DFT results

gaseous AlCpMe2, name: (cyclopentadienyl)dimethylaluminium | ωB97M-V//ωB97X-D3(BJ) | C 2p share of the orbital emptied by vertical ionization 91 % | C 2s share of the orbital emptied by vertical ionization 4 % | root-mean-square radius of the orbital emptied by vertical ionization 2.3 Å
gaseous ZrCl3(OPh), name: trichloro(phenoxo)zirconium | ωB97M-V//ωB97X-D3(BJ) | C 2p share of the orbital emptied by vertical ionization 81 % | O 2p share of the orbital emptied by vertical ionization 13 % | root-mean-square radius of the orbital emptied by vertical ionization 2.1 Å
gaseous Zn(allyl)Cl, name: (allyl)chlorozinc | ωB97M-V//ωB97X-D3(BJ) | C 2p share of the orbital emptied by vertical ionization 84 % | Zn 4s share of the orbital emptied by vertical ionization 7 % | root-mean-square radius of the orbital emptied by vertical ionization 1.9 Å
gaseous Pd(allyl), name: (allyl)palladium | ωB97M-V//ωB97X-D3(BJ) | C 2p share of the orbital emptied by vertical ionization 67 % | Pd 4d share of the orbital emptied by vertical ionization 29 % | root-mean-square radius of the orbital emptied by vertical ionization 1.9 Å
gaseous ZrF4(py), name: tetrafluoro(pyridine)zirconium | ωB97M-V//ωB97X-D3(BJ) | C 2p share of the orbital emptied by vertical ionization 98 % | root-mean-square radius of the orbital emptied by vertical ionization 1.7 Å
gaseous AlMe3(OH2), name: aquatrimethylaluminium | ωB97M-V//ωB97X-D3(BJ) | C 2p share of the orbital emptied by vertical ionization 77 % | Al 3p share of the orbital emptied by vertical ionization 8 % | H 1s share of the orbital emptied by vertical ionization 6 % | C 2s share of the orbital emptied by vertical ionization 5 % | root-mean-square radius of the orbital emptied by vertical ionization 1.9 Å
gaseous AlMe2(hfac), name: (hexafluoroacetylacetonato)dimethylaluminium | ωB97M-V//ωB97X-D3(BJ) | C 2p share of the orbital emptied by vertical ionization 72 % | O 2p share of the orbital emptied by vertical ionization 13 % | Al 3p share of the orbital emptied by vertical ionization 4 % | C 2s share of the orbital emptied by vertical ionization 4 % | root-mean-square radius of the orbital emptied by vertical ionization 2.2 Å
gaseous CBr3, name: tribromomethyl radical | ωB97M-V//ωB97X-D3(BJ) | C 2p share of the orbital emptied by vertical ionization 47 % | Br 4p share of the orbital emptied by vertical ionization 46 % | root-mean-square radius of the orbital emptied by vertical ionization 1.8 Å
gaseous WCp(CO)2, name: dicarbonyl(cyclopentadienyl)tungsten | ωB97M-V//ωB97X-D3(BJ) (remark: a ground state's spin is unsure) | C 2p share of the orbital emptied by vertical ionization 45 % | W 5d share of the orbital emptied by vertical ionization 31 % | O 2p share of the orbital emptied by vertical ionization 17 % | share of the orbital emptied by vertical ionization that lies outside the free atoms' occupied shells 6 % | root-mean-square radius of the orbital emptied by vertical ionization 2.1 Å
gaseous ZnMe(OSiMe3), name: methyl(trimethylsiloxo)zinc | ωB97M-V//ωB97X-D3(BJ) | C 2p share of the orbital emptied by vertical ionization 43 % | O 2p share of the orbital emptied by vertical ionization 41 % | H 1s share of the orbital emptied by vertical ionization 4 % | root-mean-square radius of the orbital emptied by vertical ionization 1.9 Å
gaseous AuMe(PH3), name: methyl(phosphine)gold | ωB97M-V//ωB97X-D3(BJ) | C 2p share of the orbital emptied by vertical ionization 52 % | Au 6s share of the orbital emptied by vertical ionization 28 % | Au 5d share of the orbital emptied by vertical ionization 11 % | root-mean-square radius of the orbital emptied by vertical ionization 1.7 Å
gaseous 1-C6H12, name: 1-hexene | ωB97M-V//ωB97X-D3(BJ) | C 2p share of the orbital emptied by vertical ionization 92 % | H 1s share of the orbital emptied by vertical ionization 6 % | root-mean-square radius of the orbital emptied by vertical ionization 1.6 Å
gaseous GaMe(AsH3), name: (arsine)(methyl)gallium | ωB97M-V//ωB97X-D3(BJ) | C 2p share of the orbital emptied by vertical ionization 31 % | Ga 4s share of the orbital emptied by vertical ionization 31 % | Ga 4p share of the orbital emptied by vertical ionization 26 % | H 1s share of the orbital emptied by vertical ionization 4 % | share of the orbital emptied by vertical ionization that lies outside the free atoms' occupied shells 5 % | root-mean-square radius of the orbital emptied by vertical ionization 1.9 Å
gaseous SiH3CH2SiH2Me, name: 1,3-disilabutane | ωB97M-V//ωB97X-D3(BJ) | C 2p share of the orbital emptied by vertical ionization 46 % | Si 3p share of the orbital emptied by vertical ionization 27 % | H 1s share of the orbital emptied by vertical ionization 25 % | root-mean-square radius of the orbital emptied by vertical ionization 2.0 Å
gaseous CFI2, name: fluorodiiodomethyl radical | ωB97M-V//ωB97X-D3(BJ) | C 2p share of the orbital emptied by vertical ionization 44 % | I 5p share of the orbital emptied by vertical ionization 38 % | F 2p share of the orbital emptied by vertical ionization 8 % | C 2s share of the orbital emptied by vertical ionization 6 % | root-mean-square radius of the orbital emptied by vertical ionization 1.9 Å
gaseous MoMe(CO)3, name: tricarbonyl(methyl)molybdenum | ωB97M-V//ωB97X-D3(BJ) | C 2p share of the orbital emptied by vertical ionization 44 % | Mo 4d share of the orbital emptied by vertical ionization 27 % | O 2p share of the orbital emptied by vertical ionization 18 % | root-mean-square radius of the orbital emptied by vertical ionization 2.1 Å
gaseous NiCp(OH), name: (cyclopentadienyl)(hydroxo)nickel | ωB97M-V//ωB97X-D3(BJ) (remark: spin-contaminated) | C 2p share of the orbital emptied by vertical ionization 78 % | Ni 3d share of the orbital emptied by vertical ionization 14 % | O 2p share of the orbital emptied by vertical ionization 6 % | root-mean-square radius of the orbital emptied by vertical ionization 1.8 Å
gaseous C2H4, name: ethylene | ωB97M-V//ωB97X-D3(BJ) | C 2p share of the orbital emptied by vertical ionization 96 % | root-mean-square radius of the orbital emptied by vertical ionization 1.2 Å
gaseous C2H2, name: acetylene | ωB97M-V//ωB97X-D3(BJ) | C 2p share of the orbital emptied by vertical ionization 95 % | share of the orbital emptied by vertical ionization that lies outside the free atoms' occupied shells 5 % | root-mean-square radius of the orbital emptied by vertical ionization 1.2 Å
gaseous GeMe3(CH2tBu), name: trimethyl(neopentyl)germane | ωB97M-V//ωB97X-D3(BJ) | C 2p share of the orbital emptied by vertical ionization 69 % | Ge 4p share of the orbital emptied by vertical ionization 17 % | H 1s share of the orbital emptied by vertical ionization 10 % | root-mean-square radius of the orbital emptied by vertical ionization 2.1 Å
gaseous Ir(MeCp)(CO), name: carbonyl(methylcyclopentadienyl)iridium | ωB97M-V//ωB97X-D3(BJ) (remark: a ground state's spin is unsure) | C 2p share of the orbital emptied by vertical ionization 34 % | Ir 5d share of the orbital emptied by vertical ionization 32 % | Ir 6s share of the orbital emptied by vertical ionization 26 % | share of the orbital emptied by vertical ionization that lies outside the free atoms' occupied shells 4 % | root-mean-square radius of the orbital emptied by vertical ionization 1.9 Å
gaseous AlCl2(OPh), name: dichloro(phenoxo)aluminium | ωB97M-V//ωB97X-D3(BJ) | C 2p share of the orbital emptied by vertical ionization 81 % | O 2p share of the orbital emptied by vertical ionization 15 % | root-mean-square radius of the orbital emptied by vertical ionization 2.0 Å
gaseous In(MeCp)Me2, name: dimethyl(methylcyclopentadienyl)indium | ωB97M-V//ωB97X-D3(BJ) | C 2p share of the orbital emptied by vertical ionization 90 % | H 1s share of the orbital emptied by vertical ionization 4 % | root-mean-square radius of the orbital emptied by vertical ionization 2.0 Å
gaseous Ti(MeCp)F3, name: trifluoro(methylcyclopentadienyl)titanium | ωB97M-V//ωB97X-D3(BJ) | C 2p share of the orbital emptied by vertical ionization 77 % | Ti 3d share of the orbital emptied by vertical ionization 11 % | F 2p share of the orbital emptied by vertical ionization 6 % | H 1s share of the orbital emptied by vertical ionization 4 % | root-mean-square radius of the orbital emptied by vertical ionization 1.9 Å